DFT results

r2SCAN+rVV10 gives AgGa2Cl8 (No. 12) a density of 3.02 g/cm^3, a signed distance to the hull of all other phases (positive above) of -1 meV atom⁻¹ and a cohesive energy per atom of 2.95 eV atom⁻¹.
r2SCAN gives K3MnS4 (No. 217) an E_form of -1.07 eV atom⁻¹.
r2SCAN+rVV10 gives tungsten hexachloride (No. 148) a density of 3.75 g/cm^3, a signed distance to the hull of all other phases (positive above) of -137 meV atom⁻¹ and a cohesive energy per atom of 3.42 eV atom⁻¹. Experiment gives it a density of 3.52 g/cm³ (rhombohedral, 298 K).
r2SCAN predicts that PaBr4 (I41/amd) has a computed bandgap of 0.88 eV.
r2SCAN predicts that CaPt(CN)2 (C2/m) has a computed smallest valence-to-conduction band separation at the same k-point of 0.77 eV.
HSE06 predicts that Sc2Se2S (No. 12) has a computed bandgap of 1.73 eV.
r2SCAN gives BaBeGe (P63/mmc) a magnetization M of 0.00 μB per atom.
r2SCAN predicts that WMo2C3 (No. 189) has an E_form of -0.16 eV atom⁻¹.